Within revM06, monoclinic BiGaO₃ (#8) (+2% isotropic strain within the (001) plane) is found to have a computed band gap of 5.39 eV.
Within PBEsol+D3(BJ)-ATM, cubic ordered MgTe₀.₂₅Se₀.₇₅ (#221) (under biaxial strain of +2% in the (111) plane, other dimensions fixed) is found to have an energy relative to the unstrained cell of 7.833 meV/atom and a mean in-plane stress, positive in tension of 2.863 GPa.
tetragonal BaMn₂Sn₂ (#139) (applied [100]–[001] shear of +2.25%) was studied in r2SCAN, where its mean distance to the nearest neighbour equals 2.960 Å, its shortest distance from Ba to its first shell of neighbours equals 3.675 Å and its longest distance from Ba to its first shell of neighbours equals 3.862 Å.
Within EAM (force field), tetragonal PtAu (#129) (SL with (m, n) = (2, 2)) is found to have a volume of 16.2 Å³/atom.
Within PET-OMAD-S (machine-learned potential), MoSi2-type HfPd₂ (remark: without LO-TO splitting) is found to have a top optical phonon of 188 cm-1.
triclinic ZnInGaSe₂STe (#1) was studied in r2SCAN, where its mean electron mass equals 0.17 m_e.
Within optB88-vdW, monoclinic Au₃Cu₂ (#12) (remark: doubtful: it includes the strain energy of another functional's geometry) is found to have an energy of formation of -0.03 eV/atom.
monoclinic Au₆Bi₃Te₂Se (#8) was studied in PBEsol, where its mean distance from the Bi site to its first shell of neighbours equals 2.975 Å.